NbPd3Zn2 (P4/mmm), Ta substituting for Nb, 1 in 4 | r2SCAN | ΔE_sub: 0.05 eV
Heusler TiCo2Al (Fm-3m), Cr substituting for Co, 1 in 16 | r2SCAN | ΔE_sub: 1.31 eV
Ti2NbAl3 (Cmmm, orthorhombic), Zn at the Al position (next to 4 Al, 2 Nb and 6 Ti), 1 in 18 | AM05 (remark: doubtful: it includes the strain energy of another functional's geometry) | ΔE_sub: 0.37 eV
ZrPd6Ga (P4/mmm, tetragonal), Ag at the Pd position (next to 2 Ga, 8 Pd and 2 Zr), 1 in 24 | HSE06 (remark: doubtful: it includes the strain energy of another functional's geometry) | ΔE_sub: 0.77 eV